DFT results

With r2SCAN+rVV10//rev-vdW-DF2, we obtain for CCHCH₂CC(ads) → CCH₂CHC(ads) + C(ads) on Ir(111) (remark: not checked against measurements) a reaction energy (each species adsorbed separately) of -0.37 eV. Calculations on the reaction Ta(CH3O)* → Ta* + CH3O* on N-terminated ε-TaN(10-11) with rev-vdW-DF2 (remark: this method puts whole depositions too far uphill) yield a reaction energy (each species adsorbed separately) of 0.48 eV. With optB88-vdW//rev-vdW-DF2, we obtain for dissociation of adsorbed cyclo[CH₂CH₂CH₂CH₂CH₂CH] into cyclo[CH₂CH₂CH₂CH₂CHCH]* and H* on W(110) (remark: not checked against measurements) a reaction energy (each species adsorbed separately) of -0.68 eV. Calculations on *SiBrI → *SiBr + *I on Mo₃Si(110) (Si-terminated) with r2SCAN+rVV10//rev-vdW-DF2 (remark: not checked against measurements) yield a reaction energy (each species adsorbed separately) of -0.20 eV.